{"formula": "tetragonal SrSm2Se4", "sg": "I-42d", "xc": "the study of doping limits (r2SCAN+rVV10, against HSE06's band edges)", "n-type pinning energy below the CBM [eV]": 0.26, "p-type pinning energy relative to the VBM [eV]": 1.07}
{"formula": "cubic ordered Mg0.25Zn0.75Te", "sg": "P-43m", "xc": "the study of doping limits (r2SCAN+rVV10, against HSE06's band edges)", "n-type pinning energy below the CBM [eV]": 0.37, "p-type pinning energy relative to the VBM [eV]": -0.28, "lesser of the p-type doping limit above E_V and the n-type doping limit below E_C [eV]": -0.28}
{"formula": "tetragonal NaZn2GaTe4", "sg": "I-42m", "xc": "the study of doping limits (r2SCAN, against HSE06's band edges)", "n-type pinning energy below the CBM [eV]": 0.60, "p-type pinning energy relative to the VBM [eV]": 0.94, "lesser of the p-type doping limit above E_V and the n-type doping limit below E_C [eV]": 0.60}
{"formula": "Ag2GaBO4", "sg": "I-4", "xc": "the study of doping limits (r2SCAN, against HSE06's band edges)", "n-type pinning energy below the CBM [eV]": 0.53, "p-type pinning energy relative to the VBM [eV]": 0.08}
{"formula": "Ti3GeO8", "sg": "C222", "xc": "the study of doping limits (r2SCAN, against HSE06's band edges)", "n-type pinning energy below the CBM [eV]": -0.09, "p-type pinning energy relative to the VBM [eV]": 1.77}
{"formula": "cubic ordered Ba0.125Sr0.875TiO3", "sg": "Pm-3m", "xc": "the study of doping limits (r2SCAN, against HSE06's band edges)", "n-type pinning energy below the CBM [eV]": -1.22, "p-type pinning energy relative to the VBM [eV]": 1.12, "lesser of the p-type doping limit above E_V and the n-type doping limit below E_C [eV]": -1.22}
{"formula": "cubic Y2MgSe4", "sg": "Fd-3m", "xc": "the study of doping limits (r2SCAN, against HSE06's band edges)", "n-type pinning energy below the CBM [eV]": -0.74, "p-type pinning energy relative to the VBM [eV]": 0.36}
{"formula": "monoclinic ordered Ga0.75Al0.25N", "sg": "Cm", "xc": "the study of doping limits (r2SCAN, against HSE06's band edges)", "n-type pinning energy below the CBM [eV]": -0.84, "p-type pinning energy relative to the VBM [eV]": 0.30, "larger of the doping-limit offsets E_C − E_lim(n) and E_lim(p) − E_V [eV]": 0.30}
{"formula": "orthorhombic Cs2SnP2", "sg": "Ibam", "xc": "the study of doping limits (r2SCAN, against HSE06's band edges)", "n-type pinning energy below the CBM [eV]": 0.19, "p-type pinning energy relative to the VBM [eV]": 0.04}
{"formula": "monoclinic LaCuTeSe", "sg": "P2_1/c", "xc": "the study of doping limits (r2SCAN+rVV10, against HSE06's band edges)", "n-type pinning energy below the CBM [eV]": 0.45, "p-type pinning energy relative to the VBM [eV]": -0.29, "larger of the doping-limit offsets E_C − E_lim(n) and E_lim(p) − E_V [eV]": 0.45}
{"formula": "monoclinic Pb4SCl6", "sg": "Cm", "xc": "the study of doping limits (r2SCAN+rVV10, against HSE06's band edges)", "n-type pinning energy below the CBM [eV]": 1.14, "p-type pinning energy relative to the VBM [eV]": 1.62}
{"formula": "orthorhombic Tb3NS3", "sg": "Pnma", "xc": "the study of doping limits (r2SCAN, against HSE06's band edges)", "n-type pinning energy below the CBM [eV]": -0.84, "p-type pinning energy relative to the VBM [eV]": 1.06, "lesser of the p-type doping limit above E_V and the n-type doping limit below E_C [eV]": -0.84}
{"formula": "ternary skutterudite Co2Sn3Se3", "xc": "the study of doping limits (r2SCAN, against HSE06's band edges)", "n-type pinning energy below the CBM [eV]": 0.01, "p-type pinning energy relative to the VBM [eV]": -0.58}
{"formula": "monoclinic ordered Zr0.5Ti0.5S3", "sg": "Pm", "xc": "the study of doping limits (r2SCAN+rVV10, against HSE06's band edges)", "n-type pinning energy below the CBM [eV]": -0.72, "p-type pinning energy relative to the VBM [eV]": -0.34}
{"formula": "monoclinic HfGe2O6", "sg": "C2/c", "xc": "the study of doping limits (r2SCAN, against HSE06's band edges)", "n-type pinning energy below the CBM [eV]": 0.93}
{"formula": "Ba2ZnSb2", "sg": "Ibam", "xc": "the study of doping limits (r2SCAN+rVV10, against HSE06's band edges)", "n-type pinning energy below the CBM [eV]": 0.07, "p-type pinning energy relative to the VBM [eV]": -0.38, "larger of the doping-limit offsets E_C − E_lim(n) and E_lim(p) − E_V [eV]": 0.07}
{"formula": "orthorhombic Ba4Sb4Te11", "sg": "Pnnm", "xc": "the study of doping limits (r2SCAN+rVV10, against HSE06's band edges)", "n-type pinning energy below the CBM [eV]": 0.014}
{"formula": "In2SnTe", "sg": "I-42d", "xc": "the study of doping limits (r2SCAN, against HSE06's band edges)", "n-type pinning energy below the CBM [eV]": -0.53, "p-type pinning energy relative to the VBM [eV]": 0.12}
{"formula": "orthorhombic Ba2HgS3", "sg": "Pnma", "xc": "the study of doping limits (r2SCAN, against HSE06's band edges)", "n-type pinning energy below the CBM [eV]": 0.29, "p-type pinning energy relative to the VBM [eV]": 0.22}
{"formula": "ullmannite-type BiIrSe", "xc": "the study of doping limits (r2SCAN, against HSE06's band edges)", "n-type pinning energy below the CBM [eV]": -0.23, "p-type pinning energy relative to the VBM [eV]": -0.36}
{"formula": "cubic CaHg3Se4", "sg": "P-43m", "xc": "the study of doping limits (r2SCAN+rVV10, against HSE06's band edges)", "n-type pinning energy below the CBM [eV]": -0.15}
{"formula": "orthorhombic Sr5Ga2As6", "sg": "Pbam", "xc": "the study of doping limits (r2SCAN, against HSE06's band edges)", "n-type pinning energy below the CBM [eV]": -0.33}
{"formula": "monoclinic potassium chlorostannate", "xc": "the study of doping limits (r2SCAN, against HSE06's band edges)", "n-type pinning energy below the CBM [eV]": 0.27}
{"formula": "monoclinic BiInSeS2", "sg": "P2_1/m", "xc": "the study of doping limits (r2SCAN, against HSE06's band edges)", "n-type pinning energy below the CBM [eV]": 0.07, "p-type pinning energy relative to the VBM [eV]": 0.67, "larger of the doping-limit offsets E_C − E_lim(n) and E_lim(p) − E_V [eV]": 0.67}